Simulation summary

Within GW (G0W0 from PBE), CaYGaO4 in I4mm is found to have a computed lowest direct band-gap energy E_dir of 5.758 eV.

Fe3SeO6 in R3 (lattice fixed to that of Fe3SO6) was studied in DFT (r2SCAN), where its total magnetic moment per atom equals 0.40 Bohr magnetons per atom.

BiVO4 in P-1 (at a pressure of 5 GPa) was studied in DFT (PBEsol), where its unit-cell parameter a equals 5.255 angstrom, its length of lattice vector b equals 7.059 angstrom, its lattice constant c equals 7.888 angstrom, its ρ_calc equals 7.626 g/cm^3, its average distance from each atom to its closest neighbor equals 1.841 angstrom and its mean bond length between the V site and its 6 nearest neighbours equals 1.909 angstrom. As measured, BiVO4 (pucherite, Pbcn) at ambient pressure has a density of 6.69 g/cm³.

ordered Sn0.25Ge0.75Te in Cmmm was studied in PET-OMAD-S (machine-learned potential), where its ΔE_f equals -0.14 eV/atom.